First-principles data

With HSE06@PBE, we obtain for a (11-20)-oriented BaPbSSe surface [R3m, No. 160] (4.5 Å thin film) a CBM depth below vacuum of 1.74 eV.
With PBEsol, we obtain for Ag₃Sb [Pmmn, No. 59] a density of electronic states g(E) within roughly 0.2 eV on either side of the Fermi level of 0.255 states/eV per atom.
Calculations on a neutral H interstitial in W2MoS6 [Cm] (36-atom cell, from the pure elements) with rVV10 yield an E_f of 1.77 eV.
With PBEsol, we obtain for a (010)-oriented ordered Mg₀.₂₅Cd₀.₂₅Zn₀.₅O surface [Cm, No. 8] (5.0 Å thin film) a valence band maximum below the vacuum level of 5.73 eV.
With LDA, we obtain for a (010)-oriented ordered Hf₀.₅Ti₀.₅O₂ surface [Pc, No. 7] (4.9 Å thin film) a valence band maximum below the vacuum level of 8.09 eV.
With WC, we obtain for a (11-20)-oriented SiC₂ surface [P-3m1, No. 164] (7.3 Å thin film) an E_vac − E_F of 4.75 eV.
When SiO2 (amorphous) is measured, the electron affinity is 0.9 eV (298 K). With PBE+D3(BJ), we obtain for the (001) surface of alpha-cristobalite SiO2 [P41212] (8.8 Å film) a CBM depth below vacuum of 4.35 eV.
With PBEsol, we obtain for a (110)-oriented zinc-blende Si₀.₅Ge₀.₅ surface (slab thickness 3.9 Å, H-passivated) a valence band maximum below the vacuum level of 4.97 eV.
With rev-vdW-DF2, we obtain for an atomically thin sheet of 2H-WTe₂ [P6₃/mmc, No. 194] (4 ML) a valence band maximum below the vacuum level of 4.84 eV.
With PBE+D4, we obtain for a (100)-oriented CsAg₃S₂ surface [C2/m, No. 12] (21.9 Å thin film) a CBM depth below vacuum of 3.49 eV.
Calculations on a (110)-oriented Ta₂MoCo surface [Fm-3m, No. 225] (6.6 Å thin film) with PBEsol yield a surface energy σ of 2.78 J/m2.
With LDA, we obtain for the point defect As_Si (site 4 of 5) in Si₅C₃ [Pm, No. 6] (1 in every 20 substituted) a density of electronic states g(E) within roughly 0.4 eV on either side of the Fermi level of 0.166 states/eV per atom.